First-principles data

- CaC2O4 [Pmna], (100) surface, ending in 2 O over C, from the bulk band edges: DFT-r2SCAN CBM depth below vacuum 3.8 eV
- Zr3Al3C5 [P63/mmc], neutral aluminum vacancy (V_Al), Wyckoff position 4f (1/3, 2/3, 0.18), Al-rich conditions: DFT-r2SCAN E_f 3.1 eV
- Ba3InSe4Br [I4/mcm], fluorine substitutional on selenium (F_Se), Δμ at the growth limit of lowest defect ΔH_f: r2SCAN+rVV10 with HSE06 band edges (remark: further charges may be stable) energy of formation for net charge +1 with the electron chemical potential at the VBM -0.22 eV, energy of formation for net charge 0 with the electron chemical potential at the VBM 1.71 eV, energy of formation for net charge -1 with the electron chemical potential at the VBM 3.48 eV
- La2O(CN2)2 [C2/c], (100) surface plane, N-terminated, with C beneath, from the bulk band edges: DFT-r2SCAN CBM depth below vacuum 3.0 eV
- lead fluoride sulfate [C2/c], nitrogen substitutional on oxygen (N_O), 8f site, fractional coordinates 0.09, 0.36, 0.29: DFT-HSE06 (0/+) level relative to the valence band maximum 0.67 eV, (0/+) level's depth below the conduction band minimum 4.39 eV, (-/0) level relative to the valence band maximum 1.33 eV, (-/0) level's depth below the conduction band minimum 3.72 eV
- SrY2Si3O10 [P-1], Si vacancy, site 2i at 0.17 0.23 0.04, in the growth that favours it most: r2SCAN with HSE06 band edges (remark: further charges may be stable) energy of formation for net charge -2 with the electron chemical potential at the VBM 10.44 eV, energy of formation for net charge -4 with the electron chemical potential at the VBM 17.72 eV
- Sr3BCNCl2 [Pnma], (201) surface, ending in SrCl (out of Sr2CCl) over N, SrB, SrC (out of Sr2CCl) and CCl, from the bulk band edges: DFT-HSE06 CBM depth below vacuum 0.6 eV
- monoclinic hafnium(IV) oxide, lanthanum substitutional on hafnium paired with a carbon substitutional on oxygen (La_Hf–C_O): DFT-r2SCAN (remark: the host may rearrange around C_O–La_Hf(+5); C_O–La_Hf(+5) may not be converged) (3+/5+) level relative to the valence band maximum 1.38 eV
- beta-trisilicon tetranitride, hydrogen interstitial defect paired with a germanium substitutional on silicon (H_i–Ge_Si): DFT-r2SCAN (remark: some electrons of Ge_Si–H_i(-3) may be the host's own) metastable (3-/2-) level relative to the valence band maximum 4.57 eV
- La3GaO6 [Cmc21], (010) surface plane, terminated by 2 O, with O beneath, from the bulk band edges: DFT-HSE06 VBM depth below vacuum 6.3 eV
- Ba2Pd4AgSb3 [P-4m2], (112) surface plane, PdSb-terminated, with Ba2Pd2AgSb beneath: DFT-r2SCAN average surface stress (f_xx + f_yy)/2 (positive in tension) 0.1 N/m
- barium metaantimonate [P-31m], antimony vacancy (V_Sb), Δμ at the growth limit of lowest defect ΔH_f: r2SCAN with HSE06 band edges energy of formation for net charge 0 with the electron chemical potential at the VBM 8.00 eV, energy of formation for net charge -1 with the electron chemical potential at the VBM 10.71 eV, energy of formation for net charge -2 with the electron chemical potential at the VBM 14.09 eV, energy of formation for net charge -3 with the electron chemical potential at the VBM 17.75 eV, energy of formation for net charge -4 with the electron chemical potential at the VBM 21.97 eV, energy of formation for net charge -5 with the electron chemical potential at the VBM 26.88 eV
- Pr2BiO2 [I4/mmm], (103) surface plane, O-terminated, with Pr2Bi beneath: DFT-r2SCAN workfunction 3.5 eV
- TaRuAs [F-43m], sulfur substitutional on arsenic (S_As): DD-RSH-CAM (0/+) level relative to the valence band maximum 1.12 eV, (0/+) level's depth below the conduction band minimum 0.00 eV
- In8As7P [F-43m], phosphorus antisite on the indium site (P_In), 16e site (0.13, 0.13, 0.13): DD-RSH-CAM (remark: further charges may be stable) (+/2+) level relative to the valence band maximum 0.57 eV, (+/2+) level's depth below the conduction band minimum 0.01 eV, (0/+) level relative to the valence band maximum 0.58 eV, (0/+) level's depth below the conduction band minimum 0.00 eV
- CdZnTe2 [Cm], (30-1) surface plane, terminated by ZnTe (out of CdZnTe2), with CdZnTe2 beneath and, on the other side, terminated by CdTe (out of CdZnTe2), with CdZnTe2 beneath: r2SCAN+rVV10 mean surface energy γ 0.49 J/m², energy of occupied surface states above the valence band maximum 0.34 eV, mean direction-averaged surface stress (tensile positive) 0.1 N/m
- CaZn(CO3)2 [R-3], oxygen vacancy (V_O): r2SCAN with HSE06 band edges (2-/-) level relative to the valence band maximum 6.07 eV, (2-/-) level's depth below the conduction band minimum 0.11 eV
- CuInSeS [Cc], (110) surface plane, Cu-terminated, with S beneath, from the bulk band edges: DFT-HSE06 VBM depth below vacuum 5.9 eV
- anti-bixbyite trimagnesium diphosphide, (111) surface plane, terminated by 3 Mg, with 3 Mg and 3 Mg beneath: DFT-r2SCAN displacement of surface magnesium atoms away from the middle of the slab -0.26 Å
- elemental silicon, gallium interstitial migration, diamond-cubic, q = +1: DFT-r2SCAN barrier to long-range migration in 3D 1.33 eV
- SrThBr6 [Pmma], strontium antisite on the thorium site (Sr_Th): r2SCAN+rVV10 with HSE06 band edges (remark: further charges may be stable) 0–0 transition energy for electron capture starting from charge state -1 2.66 eV, lattice relaxation energy for electron capture by the -1 charge state 1.24 eV, average phonon energy ⟨ħω⟩ for electron trapping at a defect of charge -1 16 meV, Huang–Rhys factor (lower bound) for electron capture in the -1 charge state 76.0, classical nonradiative multiphonon (NMP) barrier for electron capture in charge state -1 0.40 eV, E_em (radiative e⁻ capture, initial charge -1) 1.41 eV
- Y2BiGaS6 [P21/m]: r2SCAN+rVV10 calculated lowest direct bandgap 2.37 eV, calculated SOC-corrected band gap 1.87 eV
- LaSiBO5 stillwellite [P31], oxygen vacancy (V_O), Wyckoff site 3a, x = -0.05, y = 0.95, z = 0.45: r2SCAN with HSE06 band edges (remark: further charges may be stable) (0/2+) level relative to the valence band maximum 3.90 eV, (0/2+) level's depth below the conduction band minimum 3.28 eV
- Pr5Si2O8(SeO3)3F [P-1], zirconium substitutional on praseodymium (Zr_Pr), 2i site at (0.35, 0.47, 0.26), under the growth conditions most favorable for the defect: r2SCAN with HSE06 band edges energy of formation for net charge +1 with the electron chemical potential at the VBM -0.98 eV, energy of formation for net charge 0 with the electron chemical potential at the VBM 2.61 eV, energy of formation for net charge -1 with the electron chemical potential at the VBM 5.77 eV